{"formula": "BaAg2ZrS4", "sg": "I222", "case": "holes", "xc": "HSE06+SOC", "thermopower at 600 K for a doping level of 1e+18 cm⁻³ [uV/K]": 469, "thermopower at 600 K for a doping level of 1e+19 cm⁻³ [uV/K]": 275, "thermopower at 600 K for a doping level of 1e+20 cm⁻³ [uV/K]": 108}
{"formula": "BiInO₂", "sg": "P6₃/mmc", "xc": "r²SCAN", "remark": "has imaginary modes", "wavenumber of the most imaginary phonon mode [1/cm]": -50}